Relaxed structures from a DFT study of the reaction Ni(EtCp)2* → Ni(cyclo[C(CHCH3)CHCHCHCH])(EtCp)* + H* on Al/Ni-terminated NiAl(110) precovered with 2.4 (EtCp) per nm²

They can include metastable forms and reference structures, such as a clean host or a free molecule. Learned potentials proposed many of the starting structures, and made any amorphous part.

A slab (Al56C28H36Ni56), relaxed in rev-vdW-DF2 with the first 56 atoms held:
176
Lattice="14.112 0 0 -4.704 11.6418 0 0 0 30" pbc="T T F"
Ni 0 0 6
Ni 7.056 0 6
Al 4.704 0.832 6
Al 11.76 0.832 6
Ni 2.352 1.663 6
Ni 9.408 1.663 6
Al 0 2.495 6
Al 7.056 2.495 6
Ni 4.704 3.326 6
Ni 11.76 3.326 6
Al 2.352 4.158 6
Al 9.408 4.158 6
Ni 0 4.989 6
Ni 7.056 4.989 6
Al -2.352 5.821 6
Al 4.704 5.821 6
Ni 2.352 6.652 6
Ni 9.408 6.652 6
Al 0 7.484 6
Al 7.056 7.484 6
Ni -2.352 8.316 6
Ni 4.704 8.316 6
Al 2.352 9.147 6
Al 9.408 9.147 6
Ni 0 9.979 6
Ni 7.056 9.979 6
Al -2.352 10.81 6
Al 4.704 10.81 6
Ni 3.528 0 8.037
Ni 10.584 0 8.037
Al 1.176 0.832 8.037
Al 8.232 0.832 8.037
Ni 5.88 1.663 8.037
Ni 12.936 1.663 8.037
Al 3.528 2.495 8.037
Al 10.584 2.495 8.037
Ni 1.176 3.326 8.037
Ni 8.232 3.326 8.037
Al -1.176 4.158 8.037
Al 5.88 4.158 8.037
Ni 3.528 4.989 8.037
Ni 10.584 4.989 8.037
Al 1.176 5.821 8.037
Al 8.232 5.821 8.037
Ni -1.176 6.652 8.037
Ni 5.88 6.652 8.037
Al 3.528 7.484 8.037
Al 10.584 7.484 8.037
Ni 1.176 8.316 8.037
Ni 8.232 8.316 8.037
Al -1.176 9.147 8.037
Al 5.88 9.147 8.037
Ni -3.528 9.979 8.037
Ni 3.528 9.979 8.037
Al 1.176 10.81 8.037
Al 8.232 10.81 8.037
Ni 14.088 0.013 10.033
Al 4.692 0.828 10.026
Al 0.035 2.522 10.05
Ni 0.001 4.989 10.039
Ni 7.083 4.993 10.05
Al 7.062 7.492 10.02
Ni -2.346 8.313 10
Ni 4.717 8.343 10.032
Al 9.415 9.153 10.034
Al -2.37 10.813 10.003
Ni 2.337 11.632 10.044
Al 11.741 0.8 10.067
Ni 2.369 1.694 10.073
Ni 9.422 1.663 10.118
Al 7.081 2.519 10.052
Ni 4.66 3.327 10.083
Ni 11.732 3.312 10.052
Al 4.702 5.814 10.055
Al 11.733 5.816 10.067
Ni 9.421 6.635 10.079
Ni 2.361 6.669 10.102
Al 0.009 7.5 10.051
Al 2.344 9.16 10.095
Ni 0.002 9.968 10.072
Ni 7.025 9.975 10.115
Al 4.672 10.792 10.128
Al 2.347 4.165 10.162
Al 9.41 4.152 10.156
Ni 5.863 1.688 11.908
Ni 12.991 1.688 11.902
Ni -1.184 6.688 11.947
Ni 8.244 8.325 11.941
Ni -1.241 11.61 11.922
Al 8.178 0.817 12.047
Al -1.235 4.198 12.037
Ni 5.929 6.691 11.955
Al 3.615 7.535 12.035
Ni -3.509 10.013 11.957
Al 1.174 0.82 12.085
Al 10.641 2.432 12.122
Al 5.874 4.187 12.053
Al 1.129 5.83 12.075
Al 8.201 5.873 12.131
Al 10.604 7.591 12.131
Ni 1.143 8.291 12.097
Al -1.226 9.148 12.116
Ni 5.897 11.549 12.083
Al 3.558 2.411 12.205
Ni 1.024 3.347 12.242
Ni 8.173 3.304 12.218
Ni 3.562 5.137 12.163
Ni 10.569 5.15 12.187
Ni 3.355 9.977 12.216
Al 8.298 10.788 12.185
Al 1.059 10.905 12.16
Al 5.917 9.102 12.25
C 9.041 2.838 14.144
C 3.687 4.384 14.143
C 10.803 4.388 14.133
C 1.337 4.458 14.091
C 9.563 5.118 14.111
C 2.575 5.281 14.058
C 2.769 8.929 14.092
C 10.509 2.947 14.158
C 3.186 3.008 14.223
C 1.716 3.076 14.249
C 8.439 4.14 14.178
C 1.358 8.535 14.194
C 6.193 11.278 14.238
H 12.72 0.948 14.252
C 2.841 10.354 14.34
H 10.118 0.39 14.36
H 3.567 8.246 14.407
C 7.598 11.59 14.352
H 0.417 4.84 14.543
H 2.607 6.275 14.504
H 6.138 1.308 14.551
H 8.524 1.973 14.568
H 4.65 4.687 14.551
H 11.715 4.806 14.562
H 9.477 6.109 14.562
H 1.043 7.555 14.551
C 0.644 9.716 14.599
C 6.054 9.93 14.732
C 1.511 10.806 14.695
H 3.733 10.87 14.681
H 1.086 1.08 14.796
H 3.708 2.269 14.835
H 11.1 2.283 14.793
H -0.423 9.754 14.825
H -0.158 2.332 14.941
H 6.519 3.571 14.922
H 6.758 5.328 14.865
H 7.777 7.388 14.914
C 8.269 10.453 14.862
H 5.112 9.444 14.968
H 9.342 10.369 15.033
C 0.912 2.128 15.104
C 7.259 4.372 15.097
C 7.309 9.445 15.128
C 5.872 0.504 15.269
H 4.777 0.554 15.386
C 7.556 8.102 15.732
H 5.513 7.347 15.881
H 8.46 8.147 16.363
H 7.65 0.74 16.531
C 6.359 7.596 16.543
C 6.552 0.752 16.622
C 1.246 2.276 16.596
C 7.709 4.342 16.566
H 2.299 2.031 16.798
H 8.219 3.395 16.795
H 8.411 5.161 16.784
H 1.068 3.306 16.939
H 6.26 1.729 17.035
H 6.609 6.694 17.112
H 0.618 1.601 17.197
H 6.849 4.438 17.245
H 6.014 8.363 17.253
H 1.569 11.615 17.348
